Computed values

We ran r²SCAN on Ba5 Ga5 Sb1 (P-6m2, no. 187) and found that its average Bader charge of Ba is 1.10 e, its average Bader charge of Ga is -0.71 e and its average Bader charge of Sb is -1.94 e. When La5 Sb4 Sn1 (I4/m, no. 87) is calculated with r2SCAN+rVV10, the Drude plasma frequency is 2.39 eV, the rms band velocity at the Fermi level is 3.95 ×10⁵ m/s, the ρ0λ product is 36.8 ×10⁻¹⁶ Ω m², the lowest plasma frequency ωp is 2.08 eV, the maximum plasma frequency is 2.91 eV and the best-axis ρλ is 24.4 ×10⁻¹⁶ Ω m². We ran r²SCAN on Ca1 Cs1 N3 O6 (R3, no. 146) and found that its ∂Eg/∂p is -43.1 meV/GPa, its calculated V(dE_g/dV) is 1.26 eV, its calculated logarithmic volume derivative of the minimum direct bandgap is 0.95 eV and its bulk modulus of elasticity is 29.1 GPa. We ran HSE06 on As2 Cu2 La1 Rb1 (P-3m1, no. 164) and found that its calculated band gap Eg is 0.00 eV. We ran r²SCAN on Cr1 V2 W1 (P4/mmm, no. 123) and found that its orbital-resolved DOS at EF for V 3d (eV⁻¹ per V atom) is 0.90, its orbital-resolved DOS at EF for W 5d (eV⁻¹ per W atom) is 0.60 and its orbital-resolved DOS at EF for Cr 3d (eV⁻¹ per Cr atom) is 0.66. When Cl12 Cs4 Cu1 P2 (C2/m, no. 12) is calculated with r2SCAN+rVV10 shifted to the HSE06 gap, the calculated offset of the absorption onset above the band gap is 0.04 eV, the direct absorption onset at α = 10 μm⁻¹ is 2.26 eV, the direct optical absorption coefficient α at λ = 589 nm is 0.00 per μm and the photovoltaic efficiency limit of a 0.5 μm film from direct optical transitions is 14.2 %. When La1 Pd4 Sr1 (F-43m, no. 216) is calculated with r²SCAN, the CIELAB lightness L* is 77, the CIELAB a* is 6, the color parameter b* is 7 and the CIELAB chroma is 9. We ran r²SCAN on Ca2 O7 Rh2 (Fd-3m, no. 227) and found that its bulk elastic modulus is 162 GPa. When Co1 F3 O1 (C2/m, no. 12) is calculated with r2SCAN+U+rVV10, the magnitude of e²qQ/h at the O site is 8.55 MHz and the frequency of the uppermost O NQR line is 2.56 MHz. We ran r2SCAN+rVV10 on Ba2 Cu2 S1 Se2 (C2/m, no. 12) and found that its Pugh's ratio B/G is 2.04, its longitudinal sound velocity is 3.94 km/s, its S-wave velocity VS is 2.15 km/s, its average sound velocity is 2.39 km/s, its θ_Debye is 247 K and its lower limit of lattice thermal conductivity is 0.55 W/m-K. When Br2 Cl2 Pd1 Rb2 (Cmmm, no. 65) is calculated with r2SCAN+rVV10, the magnitude of e²qQ/h at the Br site is 282 MHz, the frequency of the uppermost Br NQR line is 141 MHz, the electric field gradient Vzz at Cl is 17.4 ×10²¹ V/m², the quadrupole asymmetry parameter for chlorine is 0.18, the magnitude of e²qQ/h at the Cl site is 34.4 MHz and the frequency of the uppermost Cl NQR line is 17.3 MHz. When Br2 Cl1 La1 (P2₁/m, no. 11) is calculated with r2SCAN+rVV10, the m*h (∥ [101]) is 1.2 m_e, the m*h,b is 1.5 m_e and the hole mass mh at 2 degrees from [10−1] is 7.8 m_e. We ran r²SCAN on In1 Pt1 Sc1 (P-62m, no. 189) and found that its CIELAB lightness L* is 80, its CIELAB a* is -2, its color parameter b* is 9 and its CIELAB chroma is 9. When Am4 Cu1 Pd3 (Pmm2, no. 25) is calculated with r²SCAN, the Am-projected spin moment magnitude from a calculation with spin-orbit coupling is 6.20 μ_B and the total spin moment M_spin with spin–orbit coupling (SOC) is 27.34 μB per formula unit. We ran r²SCAN on Pd1 Yb1 Zn1 (Pnma, no. 62) and found that its spectral width of the indefinite-permittivity range is 0.00 eV and its mean imaginary dielectric constant ε₂ due to interband transitions at wavelengths of 800 to 2500 nm is 50. When Cl8 Cs1 Np1 Rb2 (P2/m, no. 10) is calculated with r2SCAN+rVV10, the atomic volume is 35.5 Å3/atom. We ran r2SCAN+rVV10 on C13H12N2O3 (P-1) and found that its atomic volume is 8.9 Å3/atom. We ran r²SCAN on Au1 La2 Pd4 Sb3 (P-4m2, no. 115) and found that its first-neighbor distance r(Pd–Sb) is 2.57 angstrom, its first-neighbor distance r(Pd–Au) is 2.66 angstrom and its first-neighbor distance r(La–Sb) is 3.47 angstrom. We ran r²SCAN on As1 Ni3 S1 (Pmc2₁, no. 26) and found that its small-sphere absorption in water over the 400–700 nm range is 19 μm²/μm³ and its small-sphere absorption in water over the 700–1350 nm range is 5.3 μm²/μm³. When Cl4 Li1 Mn1 Na1 (Imma, no. 74) is calculated with r2SCAN+U, the Mn 3d PDOS per atom integrated over occupied states is 5.2, the occupied Mn 3d band center relative to the valence band maximum is -2.66 eV, the Cl 3p PDOS per atom integrated over occupied states is 5.7 and the occupied Cl 3p band center relative to the valence band maximum is -2.00 eV. We ran r2SCAN+rVV10 on PaHBr2 (R3m) and found that its DOS at EF with SOC is 0.05 per eV per atom. We ran r²SCAN on Ga3 Ge2 Ru1 Sc3 (P-62m, no. 189) and found that its atomic volume is 17.4 Å3/atom. We ran r2SCAN+U on CeCoO3 (Cmcm) and found that its total magnetic moment per atom is 0.00 Bohr magnetons per atom. When La5Sn2Sb2 (Cmce) is calculated with r2SCAN+rVV10, the magnetisation μ0M is 0.036 T and the spin polarization of the density of states at the Fermi level is 28 %. We ran r2SCAN+rVV10 on Ba1 In2 Sb4 Sr2 (C2/m, no. 12) and found that its ε1 at 633 nm is 10 and its dielectric loss factor ε″ at 633 nm wavelength is 11. When Mn2 V1 W1 (P4/mmm, no. 123) is calculated with r²SCAN, the DOS at EF with SOC is 0.76 per eV per atom and the cohesive energy per atom with spin-orbit coupling (SOC) is 4.63 eV atom⁻¹. When L12 Fe₃Pt (Pm-3m, no. 221) is calculated with r²SCAN, the Drude plasma frequency is 6.18 eV, the rms band velocity at the Fermi level is 4.54 ×10⁵ m/s, the ρ0λ product is 8.14 ×10⁻¹⁶ Ω m² and the current spin polarization is 42 %. We ran r2SCAN+rVV10 on CsTbCdTe3 (Cmcm) and found that its conduction-band effective mass is 0.55 m_e. When C4 Co1 Li1 O4 (P-43m, no. 215) is calculated with r2SCAN shifted to the HSE06 gap, the direct absorption onset at α = 10 μm⁻¹ is 5.39 eV, the direct optical absorption coefficient α at λ = 589 nm is 0.00 per μm and the photovoltaic efficiency limit of a 0.5 μm film from direct optical transitions is 0.0 %. We ran r2SCAN+rVV10 on K2 Se6 Ti1 U2 (C2/m, no. 12) and found that its average Bader charge of K is 0.81 e, its average Bader charge of U is 1.91 e, its average Bader charge of Ti is 1.58 e and its average Bader charge of Se is -1.17 e. We ran r²SCAN on titanium diantimonide (TiSb₂) (Pnma, no. 62) and found that its Drude plasma frequency is 1.67 eV, its rms band velocity at the Fermi level is 3.33 ×10⁵ m/s, its ρ0λ product is 65.3 ×10⁻¹⁶ Ω m², its lowest plasma frequency ωp is 1.45 eV, its maximum plasma frequency is 1.85 eV and its best-axis ρλ is 48.3 ×10⁻¹⁶ Ω m². We ran r2SCAN+rVV10 shifted to the HSE06 gap on Ga3 Na2 Sb3 (Pnma, no. 62) and found that its a-axis refractive index at 589 nm is 5.17, its refractive index nb at 589 nm is 4.98 and its index of refraction along c at a wavelength of 589 nm is 4.96.